Computed values

crystal; space group; case; lab value; functional; theoretical smallest direct gap [eV]
ClK; -; -; band gap 8.7 eV (single crystal, direct); HSE06@PBE; 6.329
ordered In0.5Ga0.5P; P3m1; at 6 gigapascals; In0.5Ga0.5P (alloy, F-43m) at ambient pressure: band gap 1.98 eV; HSE06@PBE; 1.586
BaO6PbSn2; P4/mmm; under uniaxial strain of +1.6% in the [110] direction, other dimensions fixed; -; HSE06@PBE; 3.304
C2SiTi; P3m1; +1% (0001) biaxial strain; -; DFT-HSE06; 2.260
ordered Mg1.5Zn0.5SnO4; R-3m; -; -; DFT-HSE06; 3.061
GeO8Sn2Zn2; C2/m; -; -; DFT-r2SCAN; 1.843
Al3AsPSb; Imm2; using the Ga3PAsSb cell parameters; -; DFT-HSE06; 1.924
SSeSn; -; 2D form; -; DFT-HSE06; 2.249
Bi3LiSe6Tl2; C2/m; (010) in-plane biaxial strain of +1.5%, no out-of-plane cell relaxation; -; RPBE; 0.844
ordered AlP0.5As0.25Sb0.25; P-42m; under uniaxial strain of -3.6% in the [110] direction; -; DFT (LDA); 0.161
O9Pb3SnTi2; Cm; -; -; BLYP; 2.123
BrNSn2; -; 2D form, uniaxial ΔL/L_0 = +1.6% along the in-plane direction orthogonal to a shortest lattice vector; -; HSE06@PBE; 1.219